Calculated properties

We ran DFT (PBEsol) on Sr-Si co-doped wurtzite GaN with 4.17% Sr and 4.17% Si on the cation sites (stress-free, one quasi-random Ga44Sr2Si2N48 cell, uniform polarization reversal through the layered hexagonal structure) (remark: the same calculation in r2SCAN+rVV10 missed its lab check; real films switch at far lower fields) and found that its ideal coercive field from the steepest point of the switching energy profile, forward is 42.0 MV/cm and its ideal coercive field from the steepest point of the switching energy profile, backward is 42.7 MV/cm.
We ran r2SCAN meta-GGA on polar orthorhombic (Pca21) Hf0.25Zr0.75O2 with Al on 6.25% of the cation sites and compensating vacancies on 1.56% of the O sites (stress-free, one quasi-random Zr23Hf7Al2O63 cell, uniform polarization reversal with the polar and spacer layers swapping roles) (remark: the same calculation in r2SCAN+rVV10 missed its lab check; real films switch at far lower fields) and found that its ideal coercive field from the steepest point of the switching energy profile, forward is 6.8 MV/cm and its ideal coercive field from the steepest point of the switching energy profile, backward is 3.9 MV/cm.
When Zn0.67Mg0.33O:Se (wurtzite, 8.33% of anion sites substituted) (stress-free, one quasi-random Zn32Mg16O44Se4 cell, uniform polarization reversal through the layered hexagonal structure) is calculated with r²SCAN+rVV10 (remark: this method missed its lab check; real films switch at far lower fields), the ideal coercive field from the steepest point of the switching energy profile, forward is 21.2 MV/cm and the ideal coercive field from the steepest point of the switching energy profile, backward is 18.9 MV/cm.
We ran DFT (PBEsol) on polar orthorhombic (Pca21) HfO2 with La on 6.25% of the cation sites and H on 3.12% of the anion sites (stress-free, one quasi-random Hf30La2O62H2 cell, uniform polarization reversal with the polar and spacer layers swapping roles) (remark: the same calculation in r2SCAN+rVV10 missed its lab check; real films switch at far lower fields) and found that its ideal coercive field from the steepest point of the switching energy profile, forward is 15.2 MV/cm and its ideal coercive field from the steepest point of the switching energy profile, backward is 11.0 MV/cm.
When polar orthorhombic (Pca21) HfO2 with Al on 6.25% of the cation sites and Nb on 6.25% of the cation sites ((001) film at -2% biaxial strain, one quasi-random Hf28Al2Nb2O64 cell, uniform polarization reversal with the polar and spacer layers swapping roles) is calculated with DFT (PBEsol) (remark: the same calculation in r2SCAN+rVV10 missed its lab check; real films switch at far lower fields), the ideal coercive field from the steepest point of the switching energy profile, forward is 16.6 MV/cm and the ideal coercive field from the steepest point of the switching energy profile, backward is 15.5 MV/cm.
We ran r²SCAN+rVV10 on polar orthorhombic (Pca21) HfO2 with Al on 6.25% of the cation sites and V on 6.25% of the cation sites (stress-free, one quasi-random Hf28Al2V2O64 cell, uniform polarization reversal with the polar and spacer layers swapping roles) (remark: this method missed its lab check; real films switch at far lower fields) and found that its ideal coercive field from the steepest point of the switching energy profile, forward is 6.4 MV/cm and its ideal coercive field from the steepest point of the switching energy profile, backward is 7.1 MV/cm.
We ran DFT (PBEsol) on ZrO2 (polar orthorhombic, No. 29) doped with Mg and W on 6.25% and 6.25% of the cation sites respectively (stress-free, one quasi-random Zr28Mg2W2O64 cell, uniform polarization reversal with the polar and spacer layers swapping roles) (remark: the same calculation in r2SCAN+rVV10 missed its lab check; another path to the same state is lower; real films switch at far lower fields) and found that its ideal coercive field from the steepest point of the switching energy profile, forward is 11.4 MV/cm and its ideal coercive field from the steepest point of the switching energy profile, backward is 9.3 MV/cm.
When polar orthorhombic (Pca21) ZrO2 with Ho on 6.25% of the cation sites and compensating vacancies on 1.56% of the O sites (stress-free, one quasi-random Zr30Ho2O63 cell, uniform polarization reversal with the polar and spacer layers swapping roles) is calculated with r²SCAN+rVV10 (remark: this method missed its lab check; real films switch at far lower fields), the ideal coercive field from the steepest point of the switching energy profile, forward is 7.4 MV/cm and the ideal coercive field from the steepest point of the switching energy profile, backward is 5.7 MV/cm.
When HfO2 (polar orthorhombic, No. 29) doped with La and Ta on 6.25% and 6.25% of the cation sites respectively ((001) film at +2% biaxial strain, one quasi-random Hf28La2Ta2O64 cell, uniform polarization reversal with oxygen crossing the cation planes, through Pbcm) is calculated with DFT-LDA (remark: the same calculation in r2SCAN+rVV10 missed its lab check; real films switch at far lower fields), the ideal coercive field from the steepest point of the switching energy profile, forward is 16.6 MV/cm and the ideal coercive field from the steepest point of the switching energy profile, backward is 16.7 MV/cm.
We ran DFT (PBEsol) on polar orthorhombic (Pca21) Hf0.5Zr0.5O2 with La on 3.12% of the cation sites and H on 1.56% of the anion sites (stress-free, one quasi-random Zr16Hf15LaO63H cell, uniform polarization reversal with oxygen crossing the cation planes, through Pbcm) (remark: the same calculation in r2SCAN+rVV10 missed its lab check; real films switch at far lower fields) and found that its ideal coercive field from the steepest point of the switching energy profile, forward is 16.5 MV/cm and its ideal coercive field from the steepest point of the switching energy profile, backward is 16.4 MV/cm.
We ran r²SCAN+rVV10 on wurtzite ZnO with Sn on 4.17% of the cation sites and compensating vacancies on 4.17% of the cation sites (stress-free, one quasi-random Zn44Sn2O48 cell, uniform polarization reversal through the layered hexagonal structure) (remark: this method missed its lab check; real films switch at far lower fields) and found that its ideal coercive field from the steepest point of the switching energy profile, forward is 9.3 MV/cm and its ideal coercive field from the steepest point of the switching energy profile, backward is 9.8 MV/cm.
When HfO2 (polar orthorhombic, No. 29) doped with Sr and Ta on 6.25% and 12.5% of the cation sites respectively (stress-free, one quasi-random Hf26Ta4Sr2O64 cell, uniform polarization reversal with oxygen crossing the cation planes, through Pbcm) is calculated with DFT (PBEsol) (remark: the same calculation in r2SCAN+rVV10 missed its lab check; real films switch at far lower fields), the ideal coercive field from the steepest point of the switching energy profile, forward is 19.6 MV/cm and the ideal coercive field from the steepest point of the switching energy profile, backward is 16.1 MV/cm.
When polar orthorhombic (Pca21) Hf0.5Zr0.5O2 with Ba on 3.12% of the cation sites and compensating vacancies on 1.56% of the O sites ((001) film at +1% biaxial strain, one quasi-random Zr16Hf15BaO63 cell, uniform polarization reversal with the polar and spacer layers swapping roles) is calculated with DFT-LDA (remark: the same calculation in r2SCAN+rVV10 missed its lab check; real films switch at far lower fields), the ideal coercive field from the steepest point of the switching energy profile, forward is 17.2 MV/cm and the ideal coercive field from the steepest point of the switching energy profile, backward is 10.2 MV/cm.
We ran r2SCAN meta-GGA on HfO2 (polar orthorhombic, No. 29) doped with Ca and Ta on 6.25% and 12.5% of the cation sites respectively (stress-free, one quasi-random Hf26Ta4Ca2O64 cell, uniform polarization reversal with the polar and spacer layers swapping roles) (remark: the same calculation in r2SCAN+rVV10 missed its lab check; real films switch at far lower fields) and found that its ideal coercive field from the steepest point of the switching energy profile, forward is 10.6 MV/cm and its ideal coercive field from the steepest point of the switching energy profile, backward is 16.4 MV/cm.
We ran DFT-LDA on polar orthorhombic (Pca21) HfO2 with Sc on 6.25% of the cation sites and compensating vacancies on 1.56% of the O sites ((111) film at -2% biaxial strain, one quasi-random Hf30Sc2O63 cell, uniform polarization reversal through the tetragonal structure) (remark: the same calculation in r2SCAN+rVV10 missed its lab check; the tetragonal structure is no minimum here, so the path may pass by others; real films switch at far lower fields) and found that its ideal coercive field from the steepest point of the switching energy profile, forward is 13.6 MV/cm and its ideal coercive field from the steepest point of the switching energy profile, backward is 12.0 MV/cm.
We ran r2SCAN meta-GGA on wurtzite AlN with In on 4.17% of the cation sites and Gd on 4.17% of the cation sites (stress-free, one quasi-random Al44In2Gd2N48 cell, uniform polarization reversal through the layered hexagonal structure) (remark: the same calculation in r2SCAN+rVV10 missed its lab check; real films switch at far lower fields) and found that its ideal coercive field from the steepest point of the switching energy profile, forward is 32.6 MV/cm and its ideal coercive field from the steepest point of the switching energy profile, backward is 32.0 MV/cm.
When orthorhombic Pca2₁ Hf0.5Zr0.5O2 ((101) film at +3% biaxial strain, one quasi-random Hf16Zr16O64 cell, uniform polarization reversal with oxygen crossing the cation planes, through Pbcm) is calculated with r²SCAN+rVV10 (remark: this method missed its lab check; real films switch at far lower fields), the ideal coercive field from the steepest point of the switching energy profile, forward is 18.1 MV/cm and the ideal coercive field from the steepest point of the switching energy profile, backward is 18.0 MV/cm.
We ran DFT (PBEsol) on HfO2 (polar orthorhombic, No. 29) doped with Ba and Ta on 3.12% and 6.25% of the cation sites respectively (stress-free, one quasi-random Hf29Ta2BaO64 cell, uniform polarization reversal through the tetragonal structure) (remark: the same calculation in r2SCAN+rVV10 missed its lab check; real films switch at far lower fields) and found that its ideal coercive field from the steepest point of the switching energy profile, forward is 14.7 MV/cm and its ideal coercive field from the steepest point of the switching energy profile, backward is 14.7 MV/cm.